Computed values

## Ga4Te2SeS, neutral Ga vacancy (site 6 of 8) in a sheet, 32-atom cell, from the pure elements
r²SCAN results
defect formation energy: 2.24 eV

## Ba2 O1 Sn1 Sr1 (space group P4/mmm, #123)
MACE-MPA-0 (machine-learned potential) results
remark: doubtful: the cell and its end members may not have kept one structure
energy of mixing from Ba3SnO and Sr3SnO in the Pm-3m structure: 13.00 meV/atom

## Sn3Ge5 (space group Pmm2), neutral Sn vacancy (site 2 of 3), 32-atom cell, Sn-rich
GGA-PBEsol results
defect formation energy: 1.38 eV

## B1 Pt2 (space group P6_3/mmc, #194), Ag incorporated on the Pt sublattice (AgPt), 1 in every 16 substituted
GGA-PBEsol results
density of states within about 0.4 eV of the Fermi level: 0.464 states/eV per atom

## Cs1 Ga1 Hg2 Se4 (space group I222, #23), (010) face, 12.4 Å thick film
HSE results
surface energy: 0.09 J/m2

## Mo1 Pt8 (space group I4/mmm, #139)
MEAM (force field) results
bulk modulus: 287 GPa

## H1 S1 Sc1 (space group P-6m2, #187), (11-20) face, 5.2 Å thick film
r2SCAN+D3(BJ)-ATM results
electron affinity: 3.67 eV

## H1 K1 Sn1 (space group P2_1/m, #11)
r²SCAN results
shortest distance between two atoms: 1.810 Å

## Nb1 O5 V1 (space group P2_1/m, #11)
r2SCAN+D3(BJ) results
volume: 13.0 Å³/atom

## Y2Cr2CSi2 (space group C2/m), (100) surface, 8.5 Å film
PBEsol+DMFT results
largest lasting moment of a d shell in the paramagnet: 4.115 μB
largest instantaneous moment of a d shell: 4.236 μB

## Au3 Ca2 Y1 (space group Cmmm, #65), (010) face, 22.8 Å thick film
DFT-LDA results
work function: 3.21 eV

## Ca1 Si2 Sr1 Zn2 (space group P-3m1, #164), neutral Ca-on-Zn antisite (CaZn), 24-atom simulation cell, with respect to the elemental phases
SevenNet-0 (machine-learned potential) results
defect formation energy: 1.30 eV

## Mo2GaC (space group R3m)
optB88-vdW results
density of states within about 0.4 eV of the Fermi level: 0.554 states/eV per atom

## Au1 La2 Pt2 (space group P4/mbm, #127)
GGA-PBEsol results
shear modulus (Hill average): 26.59 GPa
Young's modulus (Hill average): 73.25 GPa
elastic constant C11: 117.2 GPa
elastic constant C12: 95.37 GPa
elastic constant C13: 79.81 GPa
elastic constant C33: 153.5 GPa

## Mn3 Si2 (space group R-3m, #166)
GGA-PBEsol results
volume: 12.2 Å³/atom

## Hf1 Mg1 O6 Y2 (space group P2_1/c, #14), neutral Y-site vacancy (VY), periodic cell with 40 atoms
r²SCAN results
net spin moment of the cell: 3 μB
largest spin moment on one atom: 0.722 μB